Simulation summary

[r2SCAN+rVV10] a-SiO₂ (4.1 OH/nm²), reaction O-[C8H11O2Si]* + HfCl4 → O-HfCl3* + [C8H11O2Si]Cl at a full inhibitor layer of trimethoxy(phenyl)silane (bound by SiPh(OMe)3 + H* → SiC8H11O2* + CH4O; 2.1 per nm²), less one molecule per cell,, A = 1.45 nm² per cell (remark: not checked against measurements; one patch of a glass that a learned potential made; the reference layer relaxed to a lower form; the slab has a lower form): transition-state energy referenced to the reactants at infinite separation = 0.99 eV, surface reaction barrier starting from the adsorbed state = 2.34 eV, reaction energy from the separated reactants to the adsorbed products = 0.08 eV, overall reaction energy, separated reactants to separated products = 1.17 eV
[r2SCAN+rVV10] clean W(110) surface, reaction MoCl5 → MoCl4* + Cl* at a full inhibitor layer of hexanethiol (bound by HexSH → C6H13S* + ½ H2; 6.1 per nm²), A = 1.48 nm² per cell (remark: not checked against measurements; the inhibitors move aside, over an unknown barrier; the top may be a constrained point on the way into the layer): transition-state energy referenced to the reactants at infinite separation = 2.08 eV, TS energy on the inhibited surface relative to that on the uninhibited surface, each at its best site = 8.84 eV